Calculated properties

When the etch step (*O)3Si(CH3) + HF(g) + NH3(g) → (*O)2SiF(CH3) + *OH + NH3(g) (HF breaking the Si-O back bond, with NH3 as the proton's relay) on α-cristobalite SiO2(101) at 4.9 Si-CH3 groups/nm² (periodic slab with a lateral area of 1.63 nm²) is calculated with rev-vdW-DF2//r2SCAN+rVV10 (remark: r2SCAN+rVV10 missed its lab check on barriers; the saddle may be that of another motion), the activation barrier (from the adsorbed state) is 1.11 eV, the transition-state energy (relative to the separated reactants) is 0.14 eV, the reverse barrier (from the adsorbed products) is 0.23 eV and the overall barrier (largest rise from any state to a later one, desorption included) is 1.11 eV.
We ran HSE06-D3(BJ)//r2SCAN+rVV10 on the reaction Br* + H* → HBr(g) (recombinative desorption) at an adatom and the nearest rest atom (Ge-Br and Ge-H) on Ge(111)-2×2 adatom surface, otherwise clean (1.66 nm² slab cell) (remark: r2SCAN+rVV10 missed its lab check on barriers; no saddle was found) and found that its activation barrier is 1.71 eV.